We ran DFT-r2SCAN on ordered YGa₁.₅Al₁.₅ [R3̄m] and found that its reflectivity at 450 nm is 66 %, its reflectivity at 550 nm is 65 %, its reflectivity at 633 nm is 67 % and its reflectivity at 650 nm is 67 %.
We ran DFT-HSE06 on Fe₂Am₂O₃Se₂ [I4/mmm] and found that its calculated band-gap energy is 1.58 eV.
We ran DFT-r2SCAN on Sc₉Sn₃C₂ [P3̄m1] and found that its Drude plasma frequency is 2.10 eV, its square root of the mean-square Fermi velocity is 2.16 ×10⁵ m/s, its ρλ is 26.9 ×10⁻¹⁶ Ω m², its smallest principal plasma frequency is 1.60 eV, its max. plasma freq. is 2.30 eV and its resistivity × MFP along the best axis is 22.9 ×10⁻¹⁶ Ω m².
We ran r2SCAN+rVV10 on Cs₂TcBr₅F [I4mm] and found that its 2p-projected electron count per F site in the occupied bands is 5.6 and its F 2p-band center vs. VBM (occupied states) is -3.65 eV.
When K₂Sr(SeO₄)₂ [R3̄m] is calculated with DFT-r2SCAN, the calculated band-gap energy is 4.76 eV.
We ran r2SCAN+rVV10 on Tl₃Ce₂MnS₆ [C2/m] and found that its heat of formation is -1.35 eV atom⁻¹.
When Li₇NpO₆ [R3] is calculated with r2SCAN+U, the 6d-projected electron count per Np site in the occupied bands is 1.7, the Np 6d-band center vs. VBM (occupied states) is -3.98 eV, the 5f-projected electron count per Np site in the occupied bands is 3.6, the Np 5f-band center vs. VBM (occupied states) is -1.61 eV, the 2p-projected electron count per O site in the occupied bands is 5.1 and the O 2p-band center vs. VBM (occupied states) is -2.87 eV.
When B₂H₆ [P2₁/c] is calculated with r2SCAN+rVV10, the energy separation ΔE to the next valence band is 0.00 eV.